| Crystal | Case | Theory | Remark | Bond dissociation energy at 0 K [eV] |
|---|---|---|---|---|
| vapor-phase V(OH)2 splitting into neutral V(OH) and OH fragments | - | PBE0-D3(BJ)//ωB97X-D3(BJ) | not checked against measurements | 5.00 |
| reaction Mg(NH2)(g) → Mg(g) + NH2(g) | - | PBE0-D3(BJ)//ωB97X-D3(BJ) | not checked against measurements | 1.91 |
| the gas-phase dissociation CH2FCH=CH2 → allyl + F | parent molecule: 3-fluoropropene, allyl: allyl radical | B2GP-PLYP-D3(BJ)//ωB97X-D3(BJ) | not checked against measurements | 4.09 |
| gas-phase bond fission of RhCl(OH) yielding Rh(OH) + Cl | - | ωB97M-V//ωB97X-D3(BJ) | not checked against measurements | 3.43 |
| gas-phase dissociation BMe2(OAc) → BMe(OAc) + CH3 | - | B2GP-PLYP-D3(BJ)//ωB97X-D3(BJ) | not checked against measurements | 3.42 |
| the gas-phase dissociation In(dmae) → In + dmae | dmae: 2-dimethylaminoethoxo | ωB97M-V//ωB97X-D3(BJ) | not checked against measurements | 3.79 |
| the gas-phase dissociation S(O)H2 → H2S + O | - | PBE0-D3(BJ)//ωB97X-D3(BJ) | not checked against measurements | 2.79 |
| gas-phase dissociation HfCl(OMe) → HfCl + OCH3 | - | PBE0-D3(BJ)//ωB97X-D3(BJ) | not checked against measurements; the spin-orbit correction may lower a closed shell slightly too much | 5.15 |
| reaction B(NH2)(g) → B(g) + NH2(g) | - | r2SCAN-D4//ωB97X-D3(BJ) | not checked against measurements | 5.43 |
| vapor-phase HfCl3(OSiH3) splitting into neutral HfCl3 and SiH3O fragments | - | r2SCAN-D4//ωB97X-D3(BJ) | not checked against measurements | 5.92 |
| gas-phase dissociation NiPr → iPr + N | parent molecule: isopropylnitrene | B2GP-PLYP-D3(BJ)//ωB97X-D3(BJ) | not checked against measurements | 3.00 |
| vapor-phase YBr2(NH2) splitting into neutral YBr2 and NH2 fragments | - | B2GP-PLYP-D3(BJ)//ωB97X-D3(BJ) | not checked against measurements | 4.25 |
| gas-phase bond fission of CHF2OCH3 yielding CH3OCHF + F | parent molecule: difluoromethyl methyl ether | ωB97M-V//ωB97X-D3(BJ) | not checked against measurements | 5.33 |
| gas-phase dissociation AcOEt → CH3CHOC(O)CH3 + H | parent molecule: ethyl acetate | ωB97M-V//ωB97X-D3(BJ) | not checked against measurements | 4.11 |
| gas-phase dissociation Si(iBu)F2 → Si(iBu)F + F | - | CCSD(T)//ωB97X-D3(BJ) | not checked against measurements | 5.16 |
| gas-phase dissociation ZrCp2Me → ZrCp2 + CH3 | - | PBE0-D3(BJ)//ωB97X-D3(BJ) | not checked against measurements | 2.78 |
| gas-phase dissociation CF2=C=CF2 → C3F3 + F | parent molecule: tetrafluoroallene | PBE0-D3(BJ)//ωB97X-D3(BJ) | not checked against measurements | 4.98 |
| gas-phase dissociation AlH(nBu) → AlH + nBu | - | CCSD(T)//ωB97X-D3(BJ) | not checked against measurements | 1.74 |
| the gas-phase dissociation IrO(OH) → Ir(OH) + O | - | PBE0-D3(BJ)//ωB97X-D3(BJ) | not checked against measurements; includes a large, rough spin-orbit shift | 5.66 |
| gas-phase dissociation AlHEt2 → AlHEt + C2H5 | - | ωB97M-V//ωB97X-D3(BJ) | not checked against measurements | 3.33 |
| gas-phase bond fission of ZrCl2(OH)2 yielding ZrCl(OH)2 + Cl | - | B2GP-PLYP-D3(BJ)//ωB97X-D3(BJ) | not checked against measurements | 5.08 |
| gas-phase dissociation HNEtMe → CH3NHCHCH3 + H | parent molecule: ethylmethylamine | B2GP-PLYP-D3(BJ)//ωB97X-D3(BJ) | not checked against measurements | 3.74 |
| gas-phase bond fission of SiO(OH) yielding Si(OH) + O | - | ωB97M-V//ωB97X-D3(BJ) | not checked against measurements | 5.63 |
| gas-phase dissociation Ru(EtCp)Me(CO) → RuMe(CO) + EtCp | - | r2SCAN-D4//ωB97X-D3(BJ) | not checked against measurements | 3.64 |
| gas-phase bond fission of ZrCl3Br yielding ZrCl3 + Br | - | B2GP-PLYP-D3(BJ)//ωB97X-D3(BJ) | not checked against measurements | 4.31 |
| the gas-phase dissociation IrI4 → IrI3 + I | - | CCSD(T)//ωB97X-D3(BJ) | not checked against measurements; a ground state's spin is unsure | 1.80 |
| the gas-phase dissociation IrCp(C2Me2)(CO) → Ir(C2Me2)(CO) + Cp | C2Me2: 2-butyne | PBE0-D3(BJ)//ωB97X-D3(BJ) | not checked against measurements | 3.73 |
| gas-phase reaction (CuF)2 → 2 CuF | - | r2SCAN-D4//ωB97X-D3(BJ) | not checked against measurements | 2.21 |
| the gas-phase dissociation Pt(MeCp)Me3 → PtMe3 + MeCp | - | r2SCAN-D4//ωB97X-D3(BJ) | not checked against measurements | 2.99 |
| the gas-phase dissociation IrHF → IrF + H | - | PBE0-D3(BJ)//ωB97X-D3(BJ) | not checked against measurements; includes a large, rough spin-orbit shift; a ground state's spin is unsure | 2.86 |
| gas-phase dissociation Mo(CO)3(PMe3) → Mo(CO)2(PMe3) + CO | - | ωB97M-V//ωB97X-D3(BJ) | not checked against measurements | 1.78 |
| gas-phase bond fission of WClBr2 yielding WBr2 + Cl | - | B2GP-PLYP-D3(BJ)//ωB97X-D3(BJ) | not checked against measurements | 4.50 |